Computed values

According to PET-OMat-S (machine-learned potential), In1 Sn2 Te4 [I4̄2d] has a minimum optical phonon frequency ω_min at the Γ point (imaginary modes negative) of 22.44 cm^-1.
According to MEAM (force field), Co7Pt3 [C2/m] has a minimum optical phonon frequency ω_min at the Γ point (imaginary modes negative) of 93.51 cm^-1.
At the MEAM (force field) level, TiPd8 [I4/mmm] shows a minimum optical phonon frequency ω_min at the Γ point (imaginary modes negative) of 110.8 cm^-1.
According to MACE-MPA-0 (machine-learned potential), Ba6 Ca1 Mg1 [I4/mmm] has a minimum optical phonon frequency ω_min at the Γ point (imaginary modes negative) of 33.16 cm^-1.
According to PET-MAD-S 1.6 (machine-learned potential), P6 Sc5 Y1 [C2/m] has a minimum optical phonon frequency ω_min at the Γ point (imaginary modes negative) of 140.6 cm^-1.
According to GGA-PBEsol, La3Co2Si2N3 [I4/mmm] has a minimum optical phonon frequency ω_min at the Γ point (imaginary modes negative) of 87.21 cm^-1.
At the GGA-PBEsol level, Sc3Pt2Ga3 [P-62m] shows a minimum optical phonon frequency ω_min at the Γ point (imaginary modes negative) of 81.15 cm^-1.
According to PET-OMAD-S (machine-learned potential), Zr2V3Ir [P63/mmc] has a minimum optical phonon frequency ω_min at the Γ point (imaginary modes negative) of 79.30 cm^-1.